Computed values

Calculations on an ordered monolayer of the phosphonic acid C6H7O3P (R-PO(OH)2 → RPO3* + H2, R = phenyl) on bare Co(0001) surface (3.81 molecules per nm², 2 per cell) with r²SCAN+rVV10 on rev-vdW-DF2 geometries (remark: not checked against measurements; uncertain by about 0.2 μB) yield a m_spin(coated FM slab) − m_spin(uncoated FM slab) of 0.7 μB per molecule.